Simulation summary

LAK ΔSCF on r2SCAN geometries predicts that an Al atom (bonded to 4 O at 1.78 to 1.90 Å and 1 Mo at 3.14 Å; 2.2 Å from the defect's centre; 2.4 Å into the amorphous Al2O3 from the electrode's outer plane) at an O vacancy (1.2 Å outside the electrode's outer plane) in a stack of Mo(110)/a-Al2O3/Mo(110) (+6.2 O/nm²) (remark: atoms' shifts narrowly missed their lab check; one small model of the interface; the stack has a lower, rebuilt form; the shift's zero is unsure by a few tenths of an eV; the frozen core made Al's shifts 12% off in test molecules) has an Al 2p core-level shift relative to the mean binding energy 3 to 5.5 Å from the metal in defect-free amorphous Al2O3 of -1.18 eV.

r2SCAN ΔSCF on HSE06 geometries gives an Al atom (bonded to 3 O at 1.83 to 1.84 Å and 1 Al at 2.74 Å; 1.6 Å from the defect's centre; 4.3 Å into the amorphous Al2O3 from the interface at the Si face (0001) of 4H-SiC) at an O vacancy (charge 0; 2.9 Å into the amorphous Al2O3 from the interface at the Si face (0001) of 4H-SiC) in a stack of Al2O3/4H-SiC(0001) (remark: atoms' shifts narrowly missed their lab check; one small model of the interface; the frozen core made Al's shifts 12% off in test molecules) an Al 2p CLS vs. mean BE inside defect-free a-Al2O3 of -1.15 eV.